TM gives ScAgNiGa in P6<sub>3</sub>mc, no. 186 a calculated bandgap energy of 0.00 eV.
LDA gives Pt<sub>4</sub>CoAl<sub>5</sub> in P4/mmm, no. 123 (+4.5% shear strain between [001] and [100]) (remark: doubtful: the run may have ended in a false, metastable or unconverged electronic or spin state) a net spin moment of 0.04 μ_B/atom.
LDA gives ZnPtF6 in P-31c (remark: doubtful: it includes the strain energy of another functional's geometry) a ΔH<sub>f</sub> of -1.99 eV/atom.
r²SCAN predicts that TaTi2SiC4 in P3m1 (-4.5% biaxial strain in the (10-10) plane) has a mean atomic volume of 12.1 Å^3/atom.
r²SCAN+rVV10 gives Be<sub>2</sub>Zn<sub>5</sub>S<sub>7</sub> in R3m, no. 160 (+1% biaxial strain in the (0001) plane) a hole effective mass (harmonic mean over directions) of 0.565 mₑ, an elastic strain energy of 1.889 meV atom⁻¹ and a mean biaxial stress (tension positive) of 1.662 GPa.
PBEsol+DMFT predicts that MnTe in I4/m has a maximum long-time d-shell magnetic moment in the paramagnetic phase of 4.082 Bohr magnetons and a largest equal-time local magnetic moment of any d shell of 4.155 Bohr magnetons.
PBEsol gives La2CrCu3P4 in P-4m2 a net spin moment of 0.40 μ_B/atom.
PBEsol gives In<sub>2</sub>Pd<sub>6</sub>B in Fm-3m, no. 225 a calculated bandgap energy of 0.00 eV.
HSE12s predicts that Fe<sub>5</sub>PtPdNi<sub>3</sub> in Amm2, no. 38 has a density of states within about 0.2 eV of the Fermi energy of 0.332 states/eV per atom, a spin polarisation in the vicinity of the Fermi level of -45.29 % and a largest single-site spin moment (m<sub>max</sub>) of 3.531 Bohr magnetons.
r²SCAN predicts that CeSn in Pm-3m, no. 221 has a mean atomic volume of 29.2 Å^3/atom.
r²SCAN+rVV10 gives Mg<sub>2</sub>CdGeS<sub>4</sub> in Cm, no. 8 a unit cell dimension a of 5.316 Å, a cell parameter along the b axis of 5.304 Å, a cell parameter along the c axis of 10.69 Å, a density of 3.988 g/cm³, a mean NN distance of 2.528 Å and a β (conventional cell) of 90.17 deg.
MACE-MPA-0 (machine-learned potential) gives V4W4Sn in Imm2 a mean atomic volume of 15.5 Å^3/atom.
HSEsol gives MoPt<sub>3</sub>Se<sub>5</sub>Te<sub>3</sub> in P3m1, no. 156 a calculated bandgap energy of 0.00 eV.
evGW0@r²SCAN gives Ge<sub>2</sub>Te<sub>5</sub> in C2/m, no. 12 a calculated E<sub>g</sub>^dir of 0.689 eV.
r²SCAN-L predicts that PtNi<sub>4</sub>Zn in Cmmm, no. 65 (spins ferromagnetic) has a density of states within about 0.2 eV of the Fermi energy of 1.032 states/eV per atom, a spin polarisation in the vicinity of the Fermi level of -61.38 % and a largest single-site spin moment (m<sub>max</sub>) of 0.544 Bohr magnetons.
DD-RSH-CAM gives C<sub>2</sub>H<sub>6</sub>Cd in P2<sub>1</sub>/c, no. 14 a calculated bandgap energy of 6.32 eV.
HSE06 predicts that ordered Hg<sub>0.2</sub>Mg<sub>0.8</sub>S in I-4, no. 82 (+4.5% uniaxial strain along [110]) has a mean atomic volume of 23.5 Å^3/atom.
r²SCAN predicts that PbMgSn<sub>2</sub>Te<sub>4</sub> in Cmmm, no. 65 has a bulk modulus B of 45 GPa.
PBEsol gives TiZnGa in P6<sub>3</sub>/mmc, no. 194 a density of states within about 0.2 eV of the Fermi energy of 0.406 states/eV per atom.
r²SCAN predicts that molybdenum(IV) selenide in P4<sub>2</sub>/mnm, no. 136 has a mean atomic volume of 21.5 Å^3/atom.
MACE-MPA-0 (machine-learned potential) gives PtAgNi<sub>2</sub>Al<sub>4</sub> in Amm2, no. 38 (remark: without LO-TO splitting) a highest Γ-point phonon frequency of 362 cm⁻¹.
PBEsol gives MgY2Ni9 in R3m a ΔH<sub>f</sub> of -0.35 eV/atom.
HSE06 predicts that KGdTe<sub>2</sub> in R-3m, no. 166 (+1.5% uniaxial strain along [1-100]) has a largest single-site spin moment (m<sub>max</sub>) of 6.884 Bohr magnetons.
HSE06+D3(BJ) predicts that C<sub>4</sub>H<sub>10</sub>S in P1, no. 1 has a calculated bandgap energy of 5.31 eV.
optPBE-vdW gives ordered Ge<sub>0.9</sub>Sn<sub>0.1</sub> in I-4, no. 82 (+1.6% biaxial strain in the (001) plane) a density of states within about 0.2 eV of the Fermi energy of 0.040 states/eV per atom, an elastic strain energy of 3.687 meV atom⁻¹ and a mean biaxial stress (tension positive) of 1.519 GPa.
PBEsol gives Sr2BiNbO6 in C2/m a density of 6.513 g/cm³, a mean NN distance of 2.123 Å, a unit cell dimension a of 10.09 Å, a cell parameter along the b axis of 5.893 Å, a cell parameter along the c axis of 5.952 Å and a β (conventional cell) of 124.3 deg.
PBEsol gives Ba<sub>2</sub>IrPtIn<sub>4</sub> in Amm2, no. 38 (+1% uniaxial strain along [010]) a calculated bandgap energy of 0.00 eV.
LAK gives ZnAl<sub>2</sub>HfN<sub>4</sub> in Pm, no. 6 a calculated bandgap energy of 3.23 eV.
r²SCAN+D3(BJ) predicts that beta-divanadium pentoxide (+2% biaxial strain in the (001) plane, other dimensions held) (remark: doubtful) has a CBM effective mass of 1.20 mₑ.
r²SCAN gives Sc4TiMnPt6 in P-3m1 a density of 11.65 g/cm³, a mean NN distance of 2.707 Å, a unit cell dimension a of 5.413 Å, a cell parameter along the c axis of 8.164 Å and an average distance from the Pt site to its 12 nearest neighbors of 2.866 Å.
GFN1-xTB (tight binding) gives ordered Sn<sub>0.1</sub>Ge<sub>0.3</sub>Si<sub>0.6</sub> in Imm2, no. 44 (+1.5% shear strain between [001] and [010]) an elastic strain energy of 0.678 meV atom⁻¹ and a stress in shear of 0.619 GPa.
rMS-RPBEl gives SrCaCu2As2 in P-3m1 (+1.5% uniaxial strain along [0001], other dimensions held) a density of states within about 0.2 eV of the Fermi energy of 0.112 states/eV per atom.